{"formula": "Ni5B2", "sg": "Cmmm, #65", "xc": "SevenNet-0 (machine-learned potential)", "volume [Å³/atom]": 9.3}
{"formula": "Ba3GeBr2", "sg": "Immm", "xc": "PET-OMat-S (machine-learned potential)", "volume [Å³/atom]": 40.7}
{"formula": "Cd4ZnS5", "sg": "R3m, #160", "case": "+0.8% biaxial strain in the (0001) plane", "xc": "r2SCAN", "volume [Å³/atom]": 24.5}
{"formula": "TiMo8", "sg": "I4/mmm, #139", "xc": "PBEsol", "volume [Å³/atom]": 15.3}